## VTaNbC3 (P3m1), neutral vanadium-on-niobium antisite, 24-atom simulation cell
PBEsol results
electronic DOS in a window of about ±0.4 eV centered on the Fermi energy: 0.420 states/eV per atom

## TaMoS2Se2 (P3m1), point defect Cl(S) (next to 3 Mo), -1.5% biaxial strain in the (0001) plane, 1/8 doping
rev-vdW-DF2 results
electronic DOS in a window of about ±0.4 eV centered on the Fermi energy: 0.426 states/eV per atom

## Ti (titanium) (Fm-3m), point defect Mn(Ti), 1-in-27 replacement
PBEsol results
electronic DOS in a window of about ±0.4 eV centered on the Fermi energy: 1.624 states/eV per atom
spin polarization near the Fermi level: -0.62 %
total magnetic moment per cell: 2.637 μB
max. atomic spin moment ms: 2.855 μB

## Li2Mg4GaAg (P4/mmm)
PBE results
electronic DOS in a window of about ±0.4 eV centered on the Fermi energy: 0.250 states/eV per atom
E_mix (ref. LiMg2Ag and LiMg2Ga, both Fm-3m): -19.50 meV atom⁻¹

## TiN (titanium mononitride), point defect B(N), 1-in-16 replacement
PBEsol results
electronic DOS in a window of about ±0.4 eV centered on the Fermi energy: 0.392 states/eV per atom

## RuPtAl2 (Fm-3m)
PBEsol results
electronic DOS in a window of about ±0.4 eV centered on the Fermi energy: 0.320 states/eV per atom

## C15 SrIr2, point defect Ru(Ir), 1-in-16 replacement
PBEsol results
remark: doubtful: the average over energy may be far from the value at the Fermi level itself, and can even change the other way
electronic DOS in a window of about ±0.4 eV centered on the Fermi energy: 0.955 states/eV per atom

## HfMn3Fe3Ge6 (P2)
LDA results
electronic DOS in a window of about ±0.4 eV centered on the Fermi energy: 0.803 states/eV per atom
spin polarization near the Fermi level: -25.06 %
max. atomic spin moment ms: 1.638 μB

## CrB-type tantalum monoboride
r2SCAN results
electronic DOS in a window of about ±0.4 eV centered on the Fermi energy: 0.192 states/eV per atom

## Si2CGe (P3m1)
PBE results
electronic DOS in a window of about ±0.4 eV centered on the Fermi energy: 0.239 states/eV per atom

## IrWO5 (Amm2), neutral O vacancy (next to 2 Ir and 1 W), 28-atom cell
PBE results
electronic DOS in a window of about ±0.4 eV centered on the Fermi energy: 0.306 states/eV per atom

## Nb3WS4Se4 (Cm)
PBE results
remark: doubtful
electronic DOS in a window of about ±0.4 eV centered on the Fermi energy: 0.597 states/eV per atom

## Pt3NiSiGe3 (Pm), point defect Pd(Pt) (next to 4 Ge, 4 Pt and 2 Si), x_Pd = 16.7%
WC results
electronic DOS in a window of about ±0.4 eV centered on the Fermi energy: 0.292 states/eV per atom

## ordered WGe0.75Si1.25 (Amm2), point defect V(Si)^0 (next to 1 Ge, 4 Si and 5 W), 24-atom simulation cell
r²SCAN+rVV10 results
electronic DOS in a window of about ±0.4 eV centered on the Fermi energy: 0.318 states/eV per atom

## NiCuAl (P3m1), point defect Pt(Ni), 1-in-9 replacement
PBEsol results
electronic DOS in a window of about ±0.4 eV centered on the Fermi energy: 0.586 states/eV per atom

## Sr2TiRuO6 (I4/m), F substituting for O (6-fold site), 16.7% F
LDA results
remark: doubtful
electronic DOS in a window of about ±0.4 eV centered on the Fermi energy: 0.362 states/eV per atom

## C15 ZrNi2, point defect Ti(Zr), x_Ti = 25%
LAK results
electronic DOS in a window of about ±0.4 eV centered on the Fermi energy: 0.924 states/eV per atom

## TaInS2 (P3m1), point defect Br(S), 1-in-18 replacement
rSCAN results
electronic DOS in a window of about ±0.4 eV centered on the Fermi energy: 0.342 states/eV per atom

## KNa4Ba (P-6m2), point defect Ba(Na)^0 (site 3 of 3), 36-atom simulation cell
PBEsol results
electronic DOS in a window of about ±0.4 eV centered on the Fermi energy: 0.798 states/eV per atom

## ordered Al0.25In0.75 (I4/mmm)
LDA results
electronic DOS in a window of about ±0.4 eV centered on the Fermi energy: 0.407 states/eV per atom

## Be2YNbSiGe (P3m1), point defect Sb(Si), x_Sb = 25%
r2SCAN results
electronic DOS in a window of about ±0.4 eV centered on the Fermi energy: 0.265 states/eV per atom

## ordered Sn1.5Ge0.5C (P3m1), point defect N(C) (site 2 of 2), x_N = 12.5%
PBE results
electronic DOS in a window of about ±0.4 eV centered on the Fermi energy: 0.225 states/eV per atom

## FeSe (iron(II) selenide) (P6_3/mmc), point defect As(Se), x_As = 12.5%
PBEsol results
electronic DOS in a window of about ±0.4 eV centered on the Fermi energy: 1.041 states/eV per atom
spin polarization near the Fermi level: -27.95 %
total magnetic moment per cell: 12.22 μB
max. atomic spin moment ms: 1.628 μB

## SnPtTe4 (P2/m), In substituting for Sn, 1 in 4
PBE+D3(BJ) results
electronic DOS in a window of about ±0.4 eV centered on the Fermi energy: 0.381 states/eV per atom